DFT (LDA) predicts that the (111) surface of Au (space group Im-3m) (9.4 Å film) (remark: doubtful: it includes the strain energy of another functional's geometry) has a surface energy γ of 1.44 J/m². In experiments on Au (Fm-3m), the mean surface energy is 1.4 J/m² (solid-vapor).